Crystal; Space group; System; Functional; Result
Zn2Cu9Ge; P4/mmm, No. 123; -; MACE-MPA-0 (machine-learned potential); bulk modulus B 120 GPa
Ag2Rb5KBr4; C2/m, No. 12; -2.25% axial strain in the [100] direction; PBEsol; CBM effective mass 0.66 m_e
Mn3IrRhS8; Cm; at 4 GPa; PBEsol; magnetic moment 0.78 Bohr magnetons per atom
GaCrBr2F; P4/mmm, No. 123; ↑↓↑↓ spin stacking of (110) planes; r2SCAN; maximum local spin moment 3.415 μ_B
RbSbV2O6; I-42m, No. 121; at 3 GPa; WC; magnetic moment 0.20 Bohr magnetons per atom
Ba2LiAg3Al4; P-4m2; -; PBEsol+D3(BJ); computed band gap 0.00 eV
FePdF6; R-3; -; MVS; "density of states N(E) averaged over approximately E_F ± 0.2 eV 0.425 states/eV per atom; DOS spin polarization near E_F -100 %; maximum local spin moment 4.154 μ_B"
Ra2SH2; I4/mmm; -; TASK; median optical excitation energy 8.248 eV